Computed values

| crystal | symmetry | case | theory | remark | result |
|---|---|---|---|---|---|
| NbHfS3Te | P3m1 | under uniaxial strain of +1.5% in the [1-100] direction | vdW-DF-cx | - | density of states within about 0.2 eV of the Fermi energy 0.550 states/eV per atom |
| ZnFe2Si | P4/mmm | - | MS-B86bl | - | density of states within about 0.2 eV of the Fermi energy 0.818 states/eV per atom; average band velocity magnitude at EF 2.894 10⁵ m/s; spin polarization near the Fermi level -64.30 %; largest single-site spin moment (m_max) 0.683 μB |
| AlLa2Si2 | Immm | fixed Sc2AlSi2 cell | r²SCAN+SOC | - | density of states within about 0.2 eV of the Fermi energy 0.477 states/eV per atom |
| Ni3Pt4Mo | I4/mmm | under 4.5 GPa pressure | GAM | - | density of states within about 0.2 eV of the Fermi energy 1.330 states/eV per atom |
| RhIrCr2Hf4 | P4/mmm | - | OFR2 | - | density of states within about 0.2 eV of the Fermi energy 0.646 states/eV per atom; spin polarization near the Fermi level -58.88 %; largest single-site spin moment (m_max) 1.249 μB |
| InPt2Y2 | Immm | fixed Y2Ni2In cell | r2SCAN meta-GGA | - | density of states within about 0.2 eV of the Fermi energy 0.542 states/eV per atom |
| InRhFeHf | F-43m | - | r2SCAN meta-GGA | - | density of states within about 0.2 eV of the Fermi energy 0.198 states/eV per atom; average band velocity magnitude at EF 2.487 10⁵ m/s; Voigt–Reuss–Hill shear modulus 102.4 GPa; polycrystalline Young's modulus (Hill) 260.0 GPa; elastic tensor component C11 308.1 GPa; elastic tensor component C12 127.5 GPa |
| CoRb2F6 | Fm-3m | under uniaxial strain of -1.2% in the [001] direction | AM05 | - | density of states within about 0.2 eV of the Fermi energy 0.900 states/eV per atom; spin polarization near the Fermi level -100 %; largest single-site spin moment (m_max) 0.819 μB |
| AlCoIrMn | P4/nmm | uniaxially strained by +2.4% along [001], zero transverse strain | HSE06 hybrid DFT | - | density of states within about 0.2 eV of the Fermi energy 0.421 states/eV per atom; spin polarization near the Fermi level -29.89 %; largest single-site spin moment (m_max) 3.852 μB |
| Re3S4Te2 | P3m1 | - | r²SCAN+D3(BJ) | - | density of states within about 0.2 eV of the Fermi energy 0.740 states/eV per atom |
| Co3Fe | I4/mmm | - | DFT-LDA | - | density of states within about 0.2 eV of the Fermi energy 1.299 states/eV per atom; average band velocity magnitude at EF 2.665 10⁵ m/s; spin polarization near the Fermi level -47.00 %; largest single-site spin moment (m_max) 2.424 μB |
| TiSb3P | Pm | uniaxially strained by +3% along [010], zero transverse strain | optPBE-vdW | - | density of states within about 0.2 eV of the Fermi energy 0.715 states/eV per atom; uniaxial stress (+ tensile, − compressive) 2.176 GPa |
| ZrV2CrC4 | R3m | on the lattice of ZrNb2CrC4 | r2SCAN meta-GGA | doubtful | density of states within about 0.2 eV of the Fermi energy 0.359 states/eV per atom; spin polarization near the Fermi level 3.56 %; largest single-site spin moment (m_max) 2.579 μB |
| GdMn2Si2 | I4/mmm | -0.8% biaxial strain in the (001) plane | DFT (PBEsol) | - | density of states within about 0.2 eV of the Fermi energy 0.536 states/eV per atom; spin polarization near the Fermi level 1.58 %; largest single-site spin moment (m_max) 6.765 μB; energy difference ΔE with respect to the unstrained lattice 1.558 meV per atom; ⟨σ∥⟩ (tension positive) -2.028 GPa |
| CdAg3 | Cmcm | - | HSE06 hybrid DFT | - | density of states within about 0.2 eV of the Fermi energy 0.183 states/eV per atom |
| ScP (scandium phosphide) | P63/mmc | - | r2SCAN meta-GGA | - | density of states within about 0.2 eV of the Fermi energy 0.121 states/eV per atom |
| Ag3Mg | Pmmn | - | DFT (PBEsol) | - | density of states within about 0.2 eV of the Fermi energy 0.267 states/eV per atom |
| Au8Al | C2/m | - | BLYP | doubtful | density of states within about 0.2 eV of the Fermi energy 0.290 states/eV per atom |
| BiMnLi | P4/nmm | - | HSE06 hybrid DFT | not the ground state | density of states within about 0.2 eV of the Fermi energy 0.084 states/eV per atom; spin polarization near the Fermi level -19.03 %; largest single-site spin moment (m_max) 4.619 μB |
| CuAg8 | C2/m | - | r2SCAN meta-GGA | - | density of states within about 0.2 eV of the Fermi energy 0.241 states/eV per atom |
| Pt2Ni3Pb4 | P3m1 | -0.75% biaxial strain in the (0001) plane | r²SCAN+SOC | - | density of states within about 0.2 eV of the Fermi energy 0.505 states/eV per atom; energy difference ΔE with respect to the unstrained lattice 1.407 meV per atom; ⟨σ∥⟩ (tension positive) -1.607 GPa |
| Ni3Fe4Pt | C2 | uniaxially strained by +4.5% along [100], zero transverse strain | r2SCAN meta-GGA | - | density of states within about 0.2 eV of the Fermi energy 0.764 states/eV per atom; spin polarization near the Fermi level -65.00 %; largest single-site spin moment (m_max) 3.066 μB |
| In3Al2P5 | C2/m | - | v2-sregTM | - | density of states within about 0.2 eV of the Fermi energy 0.417 states/eV per atom |
| Cu2NaAsSe4 | P-42m | fixed AgCu2AsSe4 cell | DFT (PBEsol) | - | density of states within about 0.2 eV of the Fermi energy 0.359 states/eV per atom |